Na3PdH4 [Pmn2_1, orthorhombic] by DFT-r2SCAN → color coordinate L* 65, a* -7, CIE b* 30, CIELAB chroma C* 31
CaSc2AlO [P4/mmm, tetragonal] by DFT-r2SCAN → color coordinate L* 79, a* 2, CIE b* 5, CIELAB chroma C* 5
LaIrPtP2 [P4/nmm, tetragonal] by DFT-r2SCAN → color coordinate L* 68, a* 1, CIE b* 2, CIELAB chroma C* 2
SrLa2Bi9 [P4/mmm, tetragonal] by r2SCAN+rVV10 → color coordinate L* 86, a* 2, CIE b* 4, CIELAB chroma C* 4
Co2Ni2Pt [C2/m, monoclinic] by DFT-r2SCAN → color coordinate L* 85, a* -1, CIE b* 1, CIELAB chroma C* 1
NdMgGa [P-62m, hexagonal] by DFT-r2SCAN → color coordinate L* 82, a* -4, CIE b* 7, CIELAB chroma C* 8
YPt5Ge [P4/mmm, tetragonal] by DFT-r2SCAN → color coordinate L* 81, a* -1, CIE b* -3, CIELAB chroma C* 3
V4Rh5In [P4/mmm] by DFT-r2SCAN → color coordinate L* 83, a* -1, CIE b* 0.00, CIELAB chroma C* 1
Ca3CuIn3Si2 [P-62m] by DFT-r2SCAN → color coordinate L* 82, a* -3, CIE b* 5, CIELAB chroma C* 6
Ti2IrPt5 [Pbam, orthorhombic] by DFT-r2SCAN → color coordinate L* 83, a* 1, CIE b* -4, CIELAB chroma C* 5
Mg5Pt [Pmma] by DFT-r2SCAN → color coordinate L* 92, a* 2, CIE b* 2, CIELAB chroma C* 3
Eu2Cd2As3 [C2/m, monoclinic] by r2SCAN+rVV10 → color coordinate L* 67, a* 0.00, CIE b* -3, CIELAB chroma C* 3
PtCu2Au5 [Pbam] by DFT-r2SCAN → color coordinate L* 82, a* 2, CIE b* 7, CIELAB chroma C* 7
PrFe2Si2 [I4/mmm, tetragonal] by DFT-r2SCAN → color coordinate L* 71, a* 1, CIE b* 2, CIELAB chroma C* 2
V3Ru3Pt2 [Pmmm, orthorhombic] by DFT-r2SCAN → color coordinate L* 85, a* 0.00, CIE b* -1, CIELAB chroma C* 1
Ba3Ca4Ag4 [Immm, orthorhombic] by DFT-r2SCAN → color coordinate L* 84, a* -2, CIE b* 22, CIELAB chroma C* 22
NaLaCu2P2 [P-3m1, trigonal] by DFT-r2SCAN → color coordinate L* 67, a* 7, CIE b* 6, CIELAB chroma C* 9
Sc2Ir5Ge [Pbam, orthorhombic] by DFT-r2SCAN → color coordinate L* 78, a* 0.00, CIE b* -4, CIELAB chroma C* 4
FeNi3 [P-6m2] by DFT-r2SCAN → color coordinate L* 85, a* 1, CIE b* 4, CIELAB chroma C* 4
Ca5ScAg6 [Cmmm] by DFT-r2SCAN → color coordinate L* 83, a* 0.00, CIE b* 8, CIELAB chroma C* 8
La5Au3 [P63/mcm] by DFT-r2SCAN → color coordinate L* 86, a* 0.00, CIE b* 7, CIELAB chroma C* 7
CoO2 [Pnnm, orthorhombic] by r2SCAN+U → color coordinate L* 62, a* 6, CIE b* -6, CIELAB chroma C* 9
YSb2 [Cmce, orthorhombic] by r2SCAN+rVV10 → color coordinate L* 72, a* 3, CIE b* 2, CIELAB chroma C* 3
BaAg3In2 [P6/mmm, hexagonal] by DFT-r2SCAN → color coordinate L* 86, a* -2, CIE b* 6, CIELAB chroma C* 6
Lu2Ru3Si5 [P4/mnc, tetragonal] by DFT-r2SCAN → color coordinate L* 74, a* 1, CIE b* 0.00, CIELAB chroma C* 1
Mg4Ag2Ga5 [P2/m, monoclinic] by DFT-r2SCAN → color coordinate L* 92, a* -1, CIE b* 2, CIELAB chroma C* 2
Y2Co3P4 [P-4m2] by DFT-r2SCAN → color coordinate L* 72, a* 2, CIE b* 1, CIELAB chroma C* 3
LaPdPtZn2 [Imm2, orthorhombic] by DFT-r2SCAN → color coordinate L* 77, a* 3, CIE b* 5, CIELAB chroma C* 6
SrPd2Ga5 [Immm, orthorhombic] by DFT-r2SCAN → color coordinate L* 86, a* -2, CIE b* 4, CIELAB chroma C* 4
In3Ga7Sn2 [P2/m, monoclinic] by DFT-r2SCAN → color coordinate L* 93, a* 0.00, CIE b* 0.00, CIELAB chroma C* 0.00
Sc6SbP2S3 [C2/m, monoclinic] by DFT-r2SCAN → color coordinate L* 62, a* -1, CIE b* -3, CIELAB chroma C* 3
BaCa2Ag6 [P6/mmm, hexagonal] by DFT-r2SCAN → color coordinate L* 83, a* 2, CIE b* 0.00, CIELAB chroma C* 2